Computed values

We ran LC-ωPBE-D3(BJ)/SMD//B3LYP-D4 on HF-facilitated water attack on cluster-modeled SiGe (GeH2(SiH3)-SiH3) with Ge-Si bond rupture in an aqueous medium (reactants plus 3 explicit H2O, etchant conc. 1 M, direct non-adduct route) (remark: this method missed its lab check) and found that its Gibbs energy of the reactant complex relative to the separated reactants (25 °C) is 28.7 kJ/mol, its Gibbs energy of the transition state relative to the separated reactants (Si-F forms, Ge-O forms, Ge-Si breaks and H transfer, 25 °C) is 190.6 kJ/mol and its Gibbs energy of the product complex relative to the separated reactants (25 °C) is 36.1 kJ/mol.
We ran HSE06 on r²SCAN geometries on a hydroxyl's O at interstitial H (charge +1) in amorphous phase of In-Ga-Zn-O with 4:2:3 cation stoichiometry (remark: such values missed their lab check; a learned potential made the glass; some sites aren't minima in HSE06; some sites include a lasting rearrangement of the glass) and found that its size of the quadrupole coupling C_Q of ¹⁷O (mean over 23 sites) is 5.25 MHz, its size of the quadrupole coupling C_Q of ¹⁷O (lowest of 23 sites) is 3.23 MHz, its size of the quadrupole coupling C_Q of ¹⁷O (highest of 23 sites) is 6.84 MHz, its scatter (1σ) of the size of the quadrupole coupling C_Q of ¹⁷O (over 23 sites) is 1.08 MHz, its size of the quadrupole coupling C_Q of ¹⁷O (mean over the 6 sites where it's bonded to 2 In and 1 Zn) is 4.84 MHz and its size of the quadrupole coupling C_Q of ¹⁷O (mean over the 3 sites where it's bonded to 3 In) is 5.83 MHz.
When the He + Se system (two neutral atoms in free space) (lowest-energy state found, ratio of the interatomic potential to the unscreened nuclear repulsion) is calculated with scalar-relativistic r²SCAN (remark: not checked against measurements), the screening function (2.2 Å apart) is 0.000858, the screening function (2.4 Å apart) is 0.000480, the screening function (2.6 Å apart) is 0.000263 and the screening function (2.8 Å apart) is 0.000141.
We ran r²SCAN-D4//ωB97X-D3(BJ) on the gas-phase dissociation Hdmamp → (CH3)2NCHC(CH3)2OH + H (parent molecule: 1-dimethylamino-2-methyl-2-propanol) (remark: not checked against measurements) and found that its bond dissociation energy at 0 K is 3.68 eV.
When the fifth transition state in the aqueous cleavage of the Si-N bond of Si(NH2)3-N(SiH3)2 (a cluster model of silicon nitride) by HF with H3PO4 (3 further explicit waters, etchant at 1 mol/L, its parts already together, associative path; at this point: Si-N breaks) is calculated with ωB97M-V/SMD//B3LYP-D4, the Si-N Wiberg bond order (bond to the leaving group) is 0.10, the intrinsic atomic orbital charge on the central Si is 1.84 e and the intrinsic atomic orbital charge on the leaving N is -1.17 e.
When the Cl + Ti system (two neutral atoms in free space) (lowest-energy state found, with respect to the isolated atoms) is calculated with scalar-relativistic ωB97M-V (remark: not checked against measurements), the interaction energy (0.5 Å apart) is 822.7 eV, the interaction energy (0.6 Å apart) is 493.8 eV, the interaction energy (0.7 Å apart) is 311.8 eV, the interaction energy (0.8 Å apart) is 191.7 eV, the interaction energy (0.9 Å apart) is 116.9 eV and the interaction energy (1 Å apart) is 74.18 eV.
When a single Al adatom on α-cristobalite SiO2(101) with 4.9 F per nm² (unreacted with the surface) is calculated with HSE06+D3(BJ)//r²SCAN+rVV10 (remark: the same calculation in r2SCAN+rVV10 missed its lab check), the binding energy against the free atom (positive if bound) is 0.36 eV.
When Si–N bond cleavage by aqueous OH⁻ in the silicon nitride cluster model Si(NHSiH3)(NH2)2-NHSiH3 (microsolvated by 3 extra waters, 1 mol/L etchant, associative route) is calculated with ωB97M-V/C-PCM//B3LYP-D4 (remark: this method missed its lab check; ωB97M-V's Si-N barriers are far below those from measured etch rates), the Gibbs energy barrier at 25 °C (largest rise from the reactants or any minimum reached first) is 66.4 kJ/mol and the log10 of the Eyring rate per bond in s⁻¹ (25 °C, 1 mol/L of etchant) is 1.2.
When V_O–Al_Ga in IGZO (InGaZnO4) (P2/m) (with an ordered cation distribution, O site with local environment 2 Ga + 2 Zn, mean neighbour distance 1.99 Å, net spin moment 1 μB when the charge is +1 and 0 μB when it is 0, in a metastable geometry when it is +1) is calculated with r²SCAN (remark: one charge is never the lowest (negative U); the pair isn't bound at some charges; such barriers missed their lab check, and real ones can be far lower), the classical capture barrier from the configuration-coordinate curves (electron capture at charge +1) is 0.05 eV, the Marcus capture barrier (electron capture at charge +1) is 0.05 eV and the Marcus capture barrier (hole capture at charge 0) is 0.01 eV.
We ran HSE06 on N on O's site in amorphous Ga2O3 (at an O site originally bonded to Ga at 1.81 Å, Ga at 1.87 Å, Ga at 1.92 Å, Fermi level at the conduction band minimum, against ½N2 and ½O2) (remark: a learned potential made the glass; not checked against measurements, and a related check on crystals missed; a single hole may be bound too weakly; one site in one model) and found that its formation energy (charge 0) is 4.90 eV.
When Zn_Al in zincblende aluminum antimonide (defect charge -1, carrier-phonon scattering not included) is calculated with PBEsol (partly with r²SCAN force constants) + T-matrix and Boltzmann transport (remark: the same calculation in r2SCAN missed its lab check on dopants that give free carriers; the defect's scattering is probably a little low), the lattice thermal conductivity at 300 K (1e17 defects/cm³) is 40.8 W/(m K), the lattice thermal conductivity at 300 K (1e18 defects/cm³) is 40.6 W/(m K), the lattice thermal conductivity at 300 K (1e19 defects/cm³) is 39.1 W/(m K), the lattice thermal conductivity at 300 K (1e20 defects/cm³) is 30.8 W/(m K) and the lattice thermal conductivity at 300 K (1e21 defects/cm³) is 16.3 W/(m K).
We ran ωB97M-V//ωB97X-D3(BJ) on the gas-phase dissociative electron attachment e⁻ + Hacac → CH3CCHC(O)CH3 + OH⁻ (parent molecule: acetylacetone (enol)) (remark: not checked against measurements) and found that its thermochemical threshold energy at 0 K is 3.47 eV.
We ran r²SCAN+rVV10 on initially bare TaN(100) in its cubic phase, after Cl-for-N substitution of 2.6 N per nm² at 3 Cl per N (A = 0.77 nm² per surface cell) (remark: r2SCAN+rVV10's magnetism here may be an artefact; the starting surface has a lower form) and found that its mean Bader charge before the modification (surface Ta bonded to 1 Cl of the added atoms) is 1.90 e, its mean Bader charge after the modification (surface Ta bonded to 1 Cl of the added atoms) is 1.84 e, its mean length of the intact back bonds to N before the modification (surface Ta bonded to 1 Cl of the added atoms) is 2.182 Å and its mean length of the intact back bonds to N after the modification (surface Ta bonded to 1 Cl of the added atoms) is 2.194 Å.
When Sc-doped polar orthorhombic (Pca2_1) ZrO2 with Sc on 6.25% of cation sites, compensating vacancies on 1.56% and uncompensated vacancies on 1.56% of the O sites (fully relaxed Zr30Sc2O62 supercell, one special quasi-random structure) is calculated with GGA-PBEsol (remark: not checked against measurements), the lattice constant a is 5.241 Å, the lattice constant b is 5.046 Å and the lattice constant c is 5.074 Å.
When gaseous MoCp(allyl)(CO)2 (name: (allyl)dicarbonyl(cyclopentadienyl)molybdenum) is calculated with B2GP-PLYP-D3(BJ)//ωB97X-D3(BJ) (remark: not checked against measurements), the vertical ionization energy is 7.23 eV, the adiabatic ionization energy is 6.94 eV, the adiabatic electron affinity (the anion is rearranged) is 0.20 eV and the anion vertical detachment energy (the anion is rearranged) is 2.59 eV.
We ran scalar-relativistic MP2 on the O + Si system (two neutral atoms in free space) (lowest-energy state found, with respect to the isolated atoms) (remark: not checked against measurements) and found that its interaction energy (0.1 Å apart) is 8486.1 eV, its interaction energy (0.125 Å apart) is 5960.3 eV, its interaction energy (0.15 Å apart) is 4409.3 eV, its interaction energy (0.2 Å apart) is 2665.8 eV, its interaction energy (0.25 Å apart) is 1722.1 eV and its interaction energy (0.3 Å apart) is 1148.5 eV.
When vanadium substituting for tungsten in tungstenite (tungsten disulfide) (P63/mmc) is calculated with HSE06 (remark: this method missed its lab check), the highest stable charge is 0.00 e and the lowest stable charge is -1 e.
When V_O in amorphous In-Ga-Zn-O (In:Ga:Zn = 3:2:1 at. ratio) (N = 174 atoms, sample 8, E_F − E_CBM = 0, with respect to ½O2) is calculated with HISS (remark: a learned potential made the glass; not checked against measurements), the lowest formation energy plus long-range migration barrier (charge +2) is 4.60 eV.
When a free-standing (001) film of 6 cation layers cut from tetragonal (P42/nmc) HfO2 (indexed on a 3.6 × 3.6 × 5.2 Å cell, 2×1 cell, bare) is calculated with HSE06 on r²SCAN+rVV10 geometries (remark: not checked against measurements; it may have no barrier to the lower form; only metastable; the k-mesh can miss a band edge), the ionisation energy (mean of both faces) is 8.41 eV, the electron affinity (mean of both faces) is 2.96 eV and the calculated band gap (counting any surface states) is 5.45 eV.
We ran HSE06 on Al,Ge-codoped polar orthorhombic (Pca2_1) Hf0.5Zr0.5O2 with Al on 6.25% and Ge on 3.12% of the cation sites and compensating vacancies on 1.56% of the O sites (fully relaxed Zr15Hf14Al2GeO63 supercell, one special quasi-random structure) (remark: the polar phase is strongly distorted) and found that its mean static permittivity (at fixed strain) is 26.8, its static permittivity along the long axis a (at fixed strain) is 19.4, its static permittivity along b (at fixed strain) is 27.1 and its static permittivity along the polar axis c (at fixed strain) is 33.9.
We ran r²SCAN+rVV10//rev-vdW-DF2 on the reaction Ir(C2H4)2(Cp)* + H* → Ir(C2H4)2* + CpH* on Ir(211) (remark: the same calculation in rev-vdW-DF2 missed its lab check; the path may rise further; a lower path, on which other bonds change too, may exist; only an estimate, as no saddle converged) and found that its activation barrier from the separately adsorbed reactants is 0.98 eV.
We ran rev-vdW-DF2 on an adlayer of atomic Al on Al-terminated Ni2Al3(10-11) (1.21 nm² cell) (remark: the program warned about an electronic state) and found that its work function (6.6 per nm²) is 4.28 eV, its mean Bader charge per adsorbate (6.6 per nm²) is 0.00 e, its work function (8.3 per nm²) is 4.35 eV, its mean Bader charge per adsorbate (8.3 per nm²) is -0.01 e, its work function (10.8 per nm²) is 4.43 eV and its mean Bader charge per adsorbate (10.8 per nm²) is 0.02 e.
We ran r²SCAN + harmonic transition-state theory on a near-interfacial V_O center in the Al2O3 (amorphous)/β-Ga2O3(-201) stack (1.1 Å into the β-Ga2O3 from interface 1, total charge +1, reaction: H in the O vacancy → the vacancy + H on a nearby anion) (remark: one path at one site in one model; only H's modes are counted; no tunnelling; not checked against measurements) and found that its kinetic isotope effect on the forward rate, hydrogen over deuterium (at 125 °C) is 1.8 and its kinetic isotope effect on the forward rate, hydrogen over deuterium (at 400 °C) is 1.6.
When Ca-doped m-HfO2 (P21/c), 3.12 cat% Ca, with 1.56% compensating O vacancies (epitaxially strained to the (111) plane of the polar phase at -2% biaxial strain, in its own lowest-energy orientation, single Hf31CaO63 SQS) is calculated with HSE06 on r²SCAN+rVV10 geometries (remark: not checked against measurements; the monoclinic phase is strongly distorted), the energy relative to the polar Pca21 film is -16.8 meV per formula unit.